First-principles data

## Cs2RbTaS2Se2 (space group Ccc2)
PET-OMat-S (machine-learned potential) results
maximum zone-centre vibrational frequency of the computational cell: 425.4 cm-1
energy relative to the ordered Fmm2 structure: -7.421 meV/atom

## NaGaCl3Br (space group Cc, no. 9)
MACE-MPA-0 (machine-learned potential) results
remark: doubtful: it relaxed to a cell whose proportions differ from the given one's by over 8%
maximum zone-centre vibrational frequency of the computational cell: 353.1 cm-1
energy relative to the ordered P1 structure: -5.437 meV/atom

## TiVCr2N4 (space group Pm, no. 6)
MACE-MPA-0 (machine-learned potential) results
maximum zone-centre vibrational frequency of the computational cell: 537.3 cm-1
energy relative to the ordered Pmmm structure: -1.696 meV/atom

## YSn3 (space group P4/mmm, no. 123), in the NpSn3 lattice
PET-OMat-S (machine-learned potential) results
maximum zone-centre vibrational frequency of the computational cell: 151.4 cm-1

## ReNiSn (space group P-43m, no. 215)
PET-OMat-S (machine-learned potential) results
maximum zone-centre vibrational frequency of the computational cell: 255.1 cm-1
energy relative to the ordered F-43m structure: -60.85 meV/atom

## HfPdAgAl (space group P-43m, no. 215)
MACE-MPA-0 (machine-learned potential) results
maximum zone-centre vibrational frequency of the computational cell: 239.2 cm-1
energy relative to the ordered F-43m structure: -3.484 meV/atom

## PbCdSn2Se4 (space group P2, no. 3)
PET-MAD-S 1.6 (machine-learned potential) results
maximum zone-centre vibrational frequency of the computational cell: 152.3 cm-1
energy relative to the ordered I4/mmm structure: 1.760 meV/atom

## AcMnTeO6 (space group P-31c, no. 163)
SevenNet-0 (machine-learned potential) results
maximum zone-centre vibrational frequency of the computational cell: 632.4 cm-1
energy relative to the ordered P312 structure: -0.977 meV/atom

## IrCo2PdGa4 (space group C2, no. 5)
SevenNet-0 (machine-learned potential) results
maximum zone-centre vibrational frequency of the computational cell: 220.4 cm-1
Hill-averaged Poisson ratio: 0.447
v_L (polycrystal): 4.039 km/s
polycrystalline shear wave velocity: 1.252 km/s
elastic Debye temperature θ_D: 178.4 K

## Hf2MnCdC (space group P4/mmm, no. 123)
GAM results
maximum zone-centre vibrational frequency of the computational cell: 762.0 cm-1

## americium phosphide (space group R-3m, no. 166)
DFT (PBEsol) results
remark: not the ground state
maximum zone-centre vibrational frequency of the computational cell: 248.5 cm-1
highest spin moment of any atom: 5.795 Bohr magnetons

## Pt2NiAl3 (space group Ibam, no. 72)
EAM (force field) results
maximum zone-centre vibrational frequency of the computational cell: 303.9 cm-1
energy relative to the ordered P-4m2 structure: -9.410 meV/atom

## NaBaAgHfS4 (space group P-42c, no. 112)
MACE-MPA-0 (machine-learned potential) results
maximum zone-centre vibrational frequency of the computational cell: 357.7 cm-1
energy relative to the ordered I-4 structure: 7.653 meV/atom

## NpIn3 (space group Pm-3m, no. 221)
SevenNet-l3i5 (machine-learned potential) results
maximum zone-centre vibrational frequency of the computational cell: 98.08 cm-1

## LaBiS (space group P4/nmm, no. 129)
PET-MAD-S 1.6 (machine-learned potential) results
maximum zone-centre vibrational frequency of the computational cell: 220.0 cm-1

## BaAg2SiS3Se (space group Cmc2_1, no. 36)
MACE-MPA-0 (machine-learned potential) results
maximum zone-centre vibrational frequency of the computational cell: 484.1 cm-1
energy relative to the ordered Cm structure: -0.209 meV/atom

## Au3NbTe4 (space group Imm2, no. 44)
SevenNet-0 (machine-learned potential) results
maximum zone-centre vibrational frequency of the computational cell: 196.3 cm-1
energy relative to the ordered P-43m structure: 86.74 meV/atom

## Hf2IrPtCu2Al2 (space group Fmm2, no. 42)
PET-MAD-S 1.6 (machine-learned potential) results
maximum zone-centre vibrational frequency of the computational cell: 325.5 cm-1
energy relative to the ordered P-4m2 structure: 77.32 meV/atom

## NaCuIn2Se4 (space group Aem2)
SevenNet-0+D3(BJ) (machine-learned potential) results
maximum zone-centre vibrational frequency of the computational cell: 219.6 cm-1
energy relative to the ordered I-42m structure: 33.27 meV/atom

## LuVBiO (space group Pmma)
SevenNet-l3i5 (machine-learned potential) results
remark: doubtful: it relaxed to a cell whose proportions differ from the given one's by over 8%
maximum zone-centre vibrational frequency of the computational cell: 521.7 cm-1

## KBaHgSb (space group P-43m, no. 215)
MACE-MPA-0+D3(BJ) (machine-learned potential) results
maximum zone-centre vibrational frequency of the computational cell: 131.5 cm-1
energy relative to the ordered F-43m structure: 19.27 meV/atom

## Mg2Hg2ZnTe5 (space group R3m, no. 160), ordered R3m structure with 12% unlike-atom pairs
PET-OMAD-S (machine-learned potential) results
maximum zone-centre vibrational frequency of the computational cell: 270.2 cm-1
E − E(R3m order, 25% unlike pairs): -0.249 meV/atom

## SrPdFeBi2 (space group F222)
PET-OMat-S (machine-learned potential) results
maximum zone-centre vibrational frequency of the computational cell: 165.9 cm-1

## NaZn2AlSe4 (space group Aem2)
PET-OMAD-S (machine-learned potential) results
maximum zone-centre vibrational frequency of the computational cell: 373.9 cm-1
energy relative to the ordered I-42m structure: 16.87 meV/atom

## copper(II) hexafluorozirconate (space group P2/c, no. 13)
SevenNet-l3i5 (machine-learned potential) results
maximum zone-centre vibrational frequency of the computational cell: 628.0 cm-1
energy relative to the ordered P-1 structure: 47.06 meV/atom

## Rb2SnPbAsBi (space group Cm, no. 8)
PET-OMat-S (machine-learned potential) results
maximum zone-centre vibrational frequency of the computational cell: 175.1 cm-1
E − E(P3m1 order, 0% unlike pairs): 3.360 meV/atom

## tantalum dioxide (space group I4_1/a, no. 88)
PET-OMat-S (machine-learned potential) results
maximum zone-centre vibrational frequency of the computational cell: 719.1 cm-1

## Ti3MoCo2Si2Ge (space group Imm2, no. 44)
MACE-MPA-0 (machine-learned potential) results
maximum zone-centre vibrational frequency of the computational cell: 433.8 cm-1
energy relative to the ordered Pm structure: 0.034 meV/atom

## Cs2NiBr5 (space group P4/mmm, no. 123)
HISS results
maximum zone-centre vibrational frequency of the computational cell: 278.9 cm-1
highest spin moment of any atom: 1.272 Bohr magnetons

## PbCd2ZnSe4 (space group Cm, no. 8)
PET-OMat-S (machine-learned potential) results
maximum zone-centre vibrational frequency of the computational cell: 186.2 cm-1
E − E(Pm order, 62% unlike pairs): -12.92 meV/atom

## LiMnIrO6 (space group P-31m, no. 162)
PET-OMat-S (machine-learned potential) results
maximum zone-centre vibrational frequency of the computational cell: 619.4 cm-1
energy relative to the ordered P312 structure: 60.31 meV/atom

## Rb2CsNbO4 (space group Ama2)
MACE-MPA-0 (machine-learned potential) results
maximum zone-centre vibrational frequency of the computational cell: 749.8 cm-1
energy relative to the ordered I-42m structure: 16.18 meV/atom